Simulation summary

formula, space group, theory, volume [Å³/atom]
tetragonal RbLiMgSe₂, I-4m2, rev-vdW-DF2, 26